Computed values

At the r2SCAN level, a neutral vacant palladium site (Va_Pd) in Al16Pd7Zr6 (Fm-3m) (Pd-rich) shows a formation energy of 2.9 eV.
According to r2SCAN, a (001) slab of Zn3Dy5 (I4/mcm) has a work function of 3.9 eV.
At the r2SCAN level, ZnCdSeS (I212121) shows a density of 5.03 g/cm³, an energy above competing phases of 35 meV/atom and a cohesive energy of 2.84 eV/atom.
According to r²SCAN+rVV10, CdCa4Se5 (R3m) has a formation energy of -1.7 eV/atom.